Computed values

| crystal | system | theory | O–B–O interatomic angle [deg] |
|---|---|---|---|
| gaseous BMe2(OAc)⁺ | doublet, cation of: (acetato)dimethylborane | ωB97X-D3(BJ) | 86 |